DFT results

| compound | symmetry | functional | result |
|---|---|---|---|
| Zr2TiZnC | P4/mmm | r2SCAN | mean imaginary part of the interband dielectric function from 800 to 2500 nm 21 |
| Sr$_2$AuAs | Fm$\bar{3}$m | r2SCAN+rVV10 | NN Sr–As separation 3.27 Å; NN Sr–Au separation 3.27 Å |